When Li7V2O6F3 (Cmcm) is calculated with r2SCAN+U, the elastic shear modulus is 42 GPa and the modulus of elasticity in tension is 108 GPa.
We ran isotropic Eliashberg theory in r2SCAN on Ba₄LaO₅ (I4, no. 79) and found that its Tc from the isotropic Eliashberg equations using r2SCAN with any SOC correction applied is 0.0 K.
We ran r2SCAN on BaCdPF (P4/nmm, no. 129) and found that its calculated bandgap energy is 1.46 eV.
When CmVO₄ (I4₁/a, no. 88) is calculated with r2SCAN+U, the average volume per atom is 12.6 Å^3/atom.